Calculated properties

GeTc$_{3}$(0001) in P6$_{3}$/mmc | r2SCAN | surface energy σ 1.6 J/m^2